Within DFT-r2SCAN, Y2Ni3IrP4 (space group P-4m2) is found to have a Vzz(Y) of 1.36 ×10²¹ V/m² and an Y-site field-gradient asymmetry parameter of 0.81.